Formula  Symmetry  System  Functional  Adsorption energy of F by RPBE [eV]
Ir2Pt  P-3m1  (0001) surface, slab: large  RPBE  0.94
(100)-oriented Ru4Pt3 surface  Pnma, no. 62  -  RPBE  1.12
(10-1)-oriented Y3NiTe2 surface  C2/m, no. 12  -  RPBE  -2.16
Ti4Au2C2N  P-3m1  (0001) surface, slab: large  RPBE  0.46